1. MnFeGe2 [P4/mmm], -0.75% biaxial strain in the (100) plane: PBEsol lattice parameter c 5.717 angstrom, theoretical density 8.975 g/cc, average nearest-neighbor distance 2.486 angstrom, distance from manganese to the closest atom in its first coordination shell 2.489 angstrom, largest Mn–ligand distance in the first coordination shell 2.489 angstrom, strain perpendicular to the (100) plane 0.666 %
2. tetragonal TaMnAl2 [P4/mmm]: r2SCAN (remark: doubtful: it relaxed to a cell whose proportions differ from the given one's by over 8%) lowest ω_opt(Γ) (< 0 if imaginary) 125.6 cm-1
3. trigonal KZnCoH6 [P312], on the lattice of RbZnCoH6: HSE06 calculated energy gap 3.12 eV
4. LaY2O4I [P4/mmm]: MACE-MPA-0 (machine-learned potential) lowest ω_opt(Γ) (< 0 if imaginary) -28.20 cm-1
5. monoclinic Cs2HgSe2 [C2/m]: AM05 average electron effective mass 0.37 mₑ
6. Zr3Co2Cu [P4/mmm]: PBEsol calculated energy gap 0.00 eV
7. monoclinic C2H4N2Te2 [P21/c]: HSE06+D3 calculated lowest direct band-gap energy E_dir 1.917 eV
8. orthorhombic FrKMnF5 [Pmmm], +3.6% shear strain between [001] and [100]: M05-2X net magnetic moment μ 0.00 μ_B/atom
9. tetragonal Cs2HI [P4/mbm]: MS2 average electron effective mass 0.70 mₑ
10. monoclinic PtCd2Ag2 [Cm]: HSE06 enthalpy of formation -0.20 eV/atom
11. CsMnBiCl6 [P312]: LDA maximum local spin moment 4.231 μ_B, magnetocrystalline anisotropy per atom (positive favours an easy axis over an easy plane) 0.027 meV atom⁻¹, magnetocrystalline anisotropy constant K (K > 0 for an easy axis) 0.136 MJ/m³, orbital moment m_orb of the most strongly magnetic element 0.007 μ_B
12. monoclinic ZrMoWO8 [Cm], +1.5% uniaxial strain along [010], other dimensions held: evGW0@PBEsol calculated energy gap 4.95 eV
13. Ti4MoRu3 [P4/mmm]: r2SCAN lattice parameter a 3.078 angstrom, lattice parameter c 12.48 angstrom, theoretical density 8.293 g/cc, average nearest-neighbor distance 2.668 angstrom
14. rhombohedral Au2CuIn4 [R-3m], on the lattice of Au2CuSn4: BEEF-vdW calculated energy gap 0.00 eV
15. Zr2InN MAX phase, +0.5% uniaxial strain along [0001]: r2SCAN average DOS within approximately ±0.2 eV of the Fermi level 0.405 states/eV per atom, energy relative to the unstrained structure 0.253 meV atom⁻¹, longitudinal stress in uniaxial tension (+) or compression (−) 0.867 GPa
16. orthorhombic Ca2Co2CuO5 [Amm2], -1% biaxial strain in the (001) plane: r2SCAN (remark: doubtful) average DOS within approximately ±0.2 eV of the Fermi level 0.244 states/eV per atom, spin polarisation of the electronic states near the Fermi level -48.90 %
17. AgHg2GaS2Se2 [Cm]: PBEsol V/N 24.7 Å^3/atom
18. orthorhombic Pt3Rh3Al2 [Pmmm]: r2SCAN average DOS within approximately ±0.2 eV of the Fermi level 0.634 states/eV per atom
19. Mg2Sc6O [Fm-3m], at 6 GPa: MS-B86bl average DOS within approximately ±0.2 eV of the Fermi level 0.935 states/eV per atom
20. orthorhombic GdCoGa2 [Cmmm]: PBEsol+DMFT largest screened d-shell local moment in the paramagnetic phase 0.186 μ_B, largest instantaneous d-shell magnetic moment 1.422 μ_B, quasiparticle mass renormalisation 1.221
21. rock-salt HgO, started as I4/mmm: MACE-MPA-0 (machine-learned potential) energy relative to the rock-salt phase 0.00 meV atom⁻¹
22. orthorhombic Pd4Zn3Ag2 [Immm]: PET-MAD-S 1.6 (machine-learned potential) bulk modulus B 118 GPa
23. rhombohedral ordered Mg0.5Zn0.5Se0.5Te0.5 [R3m]: PBEsol elastic Debye temperature θD 217.8 K
24. Ag4Ir5 [I4/mmm]: MACE-MPA-0 (machine-learned potential) polycrystalline shear modulus in the Voigt-Reuss-Hill approximation 78.12 GPa, Hill Young's modulus EH 203.7 GPa, stiffness matrix element C11 389.6 GPa, stiffness matrix element C12 99.49 GPa, stiffness matrix element C13 112.3 GPa, stiffness matrix element C33 199.7 GPa